First-principles data

Nb2O5 (space group Pmmn, #59) / r²SCAN / ρ_calc: 4.500 g cm⁻³ / mean nearest-neighbor separation: 1.857 angstrom / lattice parameter a: 3.822 angstrom / cell parameter along the b axis: 12.93 angstrom / c-axis lattice parameter: 3.971 angstrom / average Nb-site bond length (5 nearest neighbors): 1.971 angstrom [measured: Nb2O5 (phase not stated): density 4.47 g/cm³]
HfSe6SnZr (space group P3m1, #156) / GW (G₀W₀@PBE) / calculated energy gap: 1.08 eV
MoReS2Te2 (space group Pmn21) / rev-vdW-DF2 / formation energy from the elements: -0.39 eV/atom
ordered InP0.375As0.625 (space group Pm, #6), ordered Pm structure with 33% unlike-atom pairs / LDA (remark: doubtful: it includes the strain energy of another functional's geometry) / relative energy vs. the Pm ordering with 46% heteroatomic pairs: -0.085 meV/atom